Simulation summary

When the interfacial B hop in Si(001)/SiO2 (model B, O-Si⁴⁺-O route around site 4, ∠Si-O-Si 125°/131°) is calculated with r²SCAN (VASP, on a learned potential's structure, mesh: 2), the formation energy relative to the atom in crystalline Si is 1.53 eV and the energy change in the hop is 2.00 eV.

We ran PET-MAD (a learned potential) on a Σ27(552) grain boundary in Mo with O in hole 1 and found that its segregation energy per defect is -2.17 eV, its boundary energy is 1.02 J/m² and its excess volume is 0.354 Å.

We ran PET-MAD (a learned potential) on a Σ13(320) grain boundary in Mo with substitutional S at the loose site and found that its segregation energy per defect is -1.49 eV and its excess volume is 0.596 Å.

When Ga for Si in plane 2 (site 3, with 2 Ge and 2 Si as neighbours) at a contact of amorphous Ti0.50(Si,Ge)0.50 on Si0.5Ge0.5, wide sample 6 is calculated with a tunnelling model on HSE06 + SOC, the log10 of the contact resistivity in Ω cm² is -9.15.

When In in a void of the film (site 2, with 2 Ti and 7 Si as neighbours) at a contact of amorphous Ti0.50Si0.50 on Si, sample 25 is calculated with a tunnelling model on HSE06 + SOC, the log10 of the contact resistivity in Ω cm² is -8.38.

When Se for Si in the film (site 3, with 6 Ti and 1 Si as neighbours) at a contact of amorphous Ti0.50Si0.50 on Si, wide sample 8 is calculated with HSE06 + SOC, the segregation energy from the bulk is -2.96 eV and the shift of the electron barrier is 0.00595 eV.

We ran PET-MAD (a learned potential) on the Ru (11-21) GB with V_Ru (tight site) and found that its segregation energy per defect is -0.846 eV, its boundary energy is 1.76 J/m² and its excess volume is 0.410 Å.

When the Ru (20-21) grain boundary with O at interstitial site 2 is calculated with r²SCAN, the segregation energy per defect is -1.03 eV, the boundary energy is 0.323 J/m², the excess volume is 0.340 Å and the specific resistance is 0.6208 fΩ m².

We ran PET-MAD (a learned potential) on a Σ3(111) grain boundary in Mo with its roomy atom taken out, in a 2-fold cell and found that its segregation energy per defect is -1.85 eV and its excess volume is 0.219 Å.

We ran PET-MAD (a learned potential) on carbon migrating across the O–Si(IV)–O unit around site 5 in SiO2 glass (model A, 119° and 156° Si–O–Si bridges) and found that its formation energy relative to the atom in crystalline Si is 3.95 eV and its energy change in the hop is 0.469 eV.

When the O/Sc(0001) system at an applied strain of -2% is calculated with r²SCAN (our DFT code, four layers), the O adsorption energy at 1/4 ML is -6.74 eV, the change in work function at 1/4 ML is -0.07 eV and the upright O vibration at 1/4 ML is 313 cm⁻¹.

We ran PET-MAD (a learned potential) on oxygen on a monolayer of Ti on Rh on Ru(0001) and found that its O adsorption energy at 1/4 ML is -6.29 eV, its O adsorption energy from 1/4 to 1/2 ML is -6.28 eV, its O adsorption energy from 1/2 to 1 ML is -5.61 eV and its upright O vibration at 1/4 ML is 527 cm⁻¹.

When a Σ9(221) grain boundary in Cu with S in hole 1 and its tight atom taken out is calculated with LDA (SIESTA, on a learned potential's structure, single-ζ), the specific resistance is 0.8506 fΩ m².

When the (510) Σ13 coincidence-site-lattice boundary of tungsten with an interstitial oxygen atom in hole 1 is calculated with PET-MAD (a learned potential), the segregation energy per defect is -3.82 eV and the excess volume is 0.416 Å.

We ran HSE06 on hydrogen migrating in charge state +1 along Si⁰-Si²⁺-O (entry 20, with 2.36 Å Si-Si bond and 142° Si-O-Si angle) at the model B interface between (001) silicon and SiO2 and found that its formation energy relative to the atom in crystalline Si and a host with the same charge is -1.44 eV, its energy change in the hop is 0.0718 eV and its migration barrier is 1.63 eV.

We ran PET-MAD (a learned potential) on Al migrating via a Si⁴⁺-O-Si⁴⁺ linkage (across linkage 27, Si-O-Si 132°) in an amorphous SiO2 network with one oxygen atom missing and found that its formation energy relative to the atom in crystalline Si is 0.936 eV and its energy change in the hop is -1.22 eV.